Simulation summary

The reaction [C5H9O2]* + HfCl4 → Cl* + [C5H9O2]HfCl3* at a full inhibitor layer of pivalic acid (bound by tBuCOOH → C5H9O2* + ½ H2; 3.8 per nm²) on bare Ru(0001) (1.57 nm² cell) was studied in optB88-vdW//r2SCAN+rVV10 (remark: not checked against measurements; a product has no bond to the surface, and might desorb), where its adsorbed-product state energy with respect to the isolated reactants equals -1.72 eV.
the reaction SiHBr* → SiBr* + H* on Mo(321) was studied in r2SCAN+rVV10//rev-vdW-DF2 (remark: not checked against measurements), where its ΔE_rxn (species adsorbed separately) equals 0.34 eV.
The etch step (*O)3Zr(OH) + HF(g) + H2O(g) → (*O)3ZrF + H2O(g) + H2O(g) (HF replacing OH, with H2O as the proton's relay; Zr in place of the reacting Si atom) on α-cristobalite SiO2(101) with 4.9 single silanols per nm² (1.63 nm² cell) was studied in HSE06-D3(BJ)//r2SCAN+rVV10 with a ωB97M-V cluster correction (remark: not checked against measurements), where its reaction energy from separated reactants to separated products equals -0.53 eV, its ΔE (separated reactants → adsorbed products) equals -1.57 eV and its total desorption energy of the two gaseous products equals 1.04 eV.
the reaction (Cp)* → CHCHCHCHCH* on Rh(111) precovered with 9.9 O per nm² (slab area 1.01 × 10⁻¹⁴ cm² per cell) was studied in optB88-vdW//rev-vdW-DF2 (remark: not checked against measurements; the layer rearranges into a higher form than its reference, and a lower one may exist; the search may have missed a lower arrangement of the layer), where its ΔE_rxn (species adsorbed separately) equals 1.56 eV.